DFT results

| formula | symmetry | system | theory | total magnetic moment per cell [μB] | largest local spin magnetic moment μ$_{spin}$ [μB] |
|---|---|---|---|---|---|
| PdSe$_{6}$Br$_{2}$ | P$\bar{1}$ | neutral vacant Br site (Va$_\text{Br}$), 27-atom supercell | r2SCAN+D3(BJ)-ATM | 1 | 0.486 |